Calculated properties

compound; space group; case; theory; remark; result
TiNbSr2O6; P4/mmm; (110) biaxial strain, ε = -3%; rev-vdW-DF2; doubtful: the k-mesh, or the interpolation on it, may be too coarse; density of states N(E) averaged over approximately EF ± 0.2 eV 0.182 states/eV per atom
PdZrSe4; P2/m; using the ZrPdTe4 cell parameters; PBEsol; doubtful; density of states N(E) averaged over approximately EF ± 0.2 eV 0.327 states/eV per atom
IrPt3Si4; Pm; -; r2SCAN; -; density of states N(E) averaged over approximately EF ± 0.2 eV 0.226 states/eV per atom
rock-salt TiN; Fm-3m; +1.5% biaxial strain in the (001) plane; revPBE; -; "density of states N(E) averaged over approximately EF ± 0.2 eV 0.441 states/eV per atom; mean carrier speed at the Fermi energy 6.815 10⁵ m/s"
Zn2AgAu; Fm-3m; -; PBE; -; "density of states N(E) averaged over approximately EF ± 0.2 eV 0.245 states/eV per atom; mean carrier speed at the Fermi energy 14.12 10⁵ m/s; GH 22.28 GPa; polycrystalline Young's modulus (Hill) 62.48 GPa; C11 113.5 GPa; C12 103.2 GPa"
Co2VGe; Fm-3m; at a pressure of 12 GPa; PBEsol; -; "density of states N(E) averaged over approximately EF ± 0.2 eV 1.251 states/eV per atom; mean carrier speed at the Fermi energy 1.687 10⁵ m/s; spin polarization near EF 6.35 %; max. atomic spin moment ms 0.896 μB"
Au2CaSi2; I4/mmm; using the LaAu2Si2 cell parameters; BLYP; -; density of states N(E) averaged over approximately EF ± 0.2 eV 0.279 states/eV per atom
Ni6SbTe2; I4mm; -; optB88-vdW; -; density of states N(E) averaged over approximately EF ± 0.2 eV 0.735 states/eV per atom
Al2NiRu; P4/mmm; sheared by +4.5% between the [100] and [001] axes; TPSS; -; "density of states N(E) averaged over approximately EF ± 0.2 eV 0.342 states/eV per atom; mean carrier speed at the Fermi energy 5.352 10⁵ m/s"
NbZrSr2O6; I4/m; (100) biaxial strain, ε∥ = +2.4%, ε⊥ = 0; LDA; -; "density of states N(E) averaged over approximately EF ± 0.2 eV 0.234 states/eV per atom; E(ε) − E(0) 19.37 meV atom⁻¹; mean in-plane normal stress in the tension-positive convention 9.286 GPa"
RuSi2; Fm-3m; using the CoSi2 cell parameters; r2SCAN+rVV10; -; "density of states N(E) averaged over approximately EF ± 0.2 eV 0.541 states/eV per atom; mean carrier speed at the Fermi energy 7.074 10⁵ m/s"
InAuO2; P4mm; -; rev-vdW-DF2; -; "density of states N(E) averaged over approximately EF ± 0.2 eV 0.611 states/eV per atom; mean carrier speed at the Fermi energy 2.207 10⁵ m/s"